First-principles data

Compound; System; Theory; Remark; Core-level Hf 4f7/2 binding energy (from the vacuum level of the adsorbate-free surface, calibrated to one measured line) [eV]
fluorinated monoclinic HfO2(-111), with 18.3 F per nm²; "surface Hf atom (bonded to 3 O and 4 F, and to S of the adsorbate; 2.1 Å below the adsorbate-free surface's top heavy atom) beside intact adsorbed BuSH, coverage 0.76 per nm²"; PBEsol ΔSCF on r2SCAN+rVV10 geometries; "its lab check passed, but had no case like this; the surface is metastable, as it has a lower form; its calibration, in a metal, may not carry over; a bond of the surface opens; less sure, as electrons probably drifted into a level that the hole pulls down; less sure for a transition metal in a compound"; 24.09